| Formula | Case | Functional | Remark | Result |
|---|---|---|---|---|
| bare anatase TiO$_{2}$(101) slab | ordered monolayer of the phosphonic acid C11H25O4P (R-PO(OH)2 → RPO3H* + H*, R = 11-hydroxyundecyl, H* on a surface anion) | BEEF-vdW on rev-vdW-DF2 geometries | this kind of calculation missed its lab check; at one density or more, protons moved, so the layer isn't quite the equation's product | packing density with the lowest energy per molecule (out of 2.58, 3.45 and 5.17) 3.45 molecules/nm² |
| clean Ru(0001) | ordered monolayer of the thiol C12H10S (R-SH → RS* + ½ H2, R = biphenyl-4-yl) | rev-vdW-DF2 | this kind of calculation missed its lab check | packing density with the lowest energy per molecule (out of 3.17, 3.97 and 4.54) 3.97 molecules/nm² |
| clean Cu(111) | ordered monolayer of the alkyne C14H26 (R-C≡CH → RCC* + ½ H2, R = dodecyl) | r²SCAN+rVV10 on rev-vdW-DF2 geometries | this kind of calculation missed its lab check | packing density with the lowest energy per molecule (out of 3.64, 4.55 and 5.21) 3.64 molecules/nm² |
| clean W(110) | ordered monolayer of the amine C8H19N (R-NH2 → RNH2*, R = octyl) | BEEF-vdW on rev-vdW-DF2 geometries | this kind of calculation missed its lab check | packing density with the lowest energy per molecule (out of 3.54, 4.04 and 4.72) 3.54 molecules/nm² |
| α-cristobalite SiO$_{2}$(101) surface with 4.9 single silanol groups per nm² | ordered monolayer of the silanetriol C12H25F3O3Si (O-H* + R-Si(OH)3 → O-Si(OH)2R* + H2O, R = 12,12,12-trifluorododecyl) | rev-vdW-DF2 | this kind of calculation missed its lab check; the silanes aren't cross-linked | packing density with the lowest energy per molecule (out of 2.45 and 4.9) 2.45 molecules/nm² |
| hydroxylated α-Al2O3(0001), with 15.3 bridging OH per nm² | ordered monolayer of the silanetriol C11H26O3Si (O-H* + R-Si(OH)3 → O-Si(OH)2R* + H2O, R = undecyl) | r²SCAN+rVV10 on rev-vdW-DF2 geometries | this kind of calculation missed its lab check; the silanes aren't cross-linked | packing density with the lowest energy per molecule (out of 3.41 and 5.11) 3.41 molecules/nm² |
| bare monoclinic HfO2(-111) | ordered monolayer of the thiol C8H18S (R-SH → RS* + H*, R = octyl, H* on a surface anion) | optB88-vdW on rev-vdW-DF2 geometries | this kind of calculation missed its lab check; at one density or more, protons moved, so the layer isn't quite the equation's product | packing density with the lowest energy per molecule (out of 2.29 and 4.58) 2.29 molecules/nm² |
| clean Mo(110) | ordered monolayer of the carboxylic acid C7H6O2 (R-COOH → RCOO* + ½ H2, R = phenyl) | optB88-vdW on rev-vdW-DF2 geometries | this kind of calculation missed its lab check; at one density or more, a carboxylate has bent over, and binds through its carbon too | packing density with the lowest energy per molecule (out of 3.58, 4.09 and 4.77) 3.58 molecules/nm² |
| bare monoclinic WO3(001) | ordered monolayer of the alcohol C4H10O (R-OH → RO* + H*, R = butyl, H* on a surface anion) | BEEF-vdW on rev-vdW-DF2 geometries | this kind of calculation missed its lab check; at one density or more, protons moved, so the layer isn't quite the equation's product | packing density with the lowest energy per molecule (out of 1.84 and 3.69) 3.69 molecules/nm² |
| Si(100)-(2×1):H with one H per dimer Si | ordered monolayer of the alkene C12H7F17 (Si-H* + R-CH=CH2 → Si-CH2CH2R*, R = 1H,1H,2H,2H-perfluorodecyl) | optB88-vdW on rev-vdW-DF2 geometries | this kind of calculation missed its lab check | packing density with the lowest energy per molecule (out of 2.26 and 3.38) 3.38 molecules/nm² |
| bare m-ZrO$_{2}$(-111) surface | ordered monolayer of the thiol C8H18S (R-SH → RS* + H*, R = octyl, H* on a surface anion) | BEEF-vdW on rev-vdW-DF2 geometries | this kind of calculation missed its lab check; at one density or more, protons moved, so the layer isn't quite the equation's product | packing density with the lowest energy per molecule (out of 2.25 and 4.51) 2.25 molecules/nm² |
| bare TiN(100) surface | ordered monolayer of the thiol C4H10S (R-SH → RS* + ½ H2, R = butyl) | BEEF-vdW on rev-vdW-DF2 geometries | this kind of calculation missed its lab check | packing density with the lowest energy per molecule (out of 3.2, 3.74 and 4.48) 3.20 molecules/nm² |
| bare Co(0001) | ordered monolayer of the phosphonic acid C8H19O3P (R-PO(OH)2 → RPO3* + H2, R = octyl) | r²SCAN+rVV10 on rev-vdW-DF2 geometries | this kind of calculation missed its lab check | packing density with the lowest energy per molecule (out of 3.17, 3.81 and 4.76) 4.76 molecules/nm² |
| clean Au(111) | ordered monolayer of the thiol C18H38S (R-SH → RS* + ½ H2, R = octadecyl) | BEEF-vdW on rev-vdW-DF2 geometries | this kind of calculation missed its lab check; without the metal adatoms that real thiolates bind; without the herringbone reconstruction | packing density with the lowest energy per molecule (out of 3.92, 4.58 and 5.49) 4.58 molecules/nm² |